First-principles data

We ran DFT-r2SCAN on Ac2MgMnS6 in P21/c and found that its band center ε_3p − E_VBM of occupied S states is -2.20 eV. When dhcp Y in P63/mmc is calculated with DFT-r2SCAN, the atomic volume is 33.6 Å³ per atom.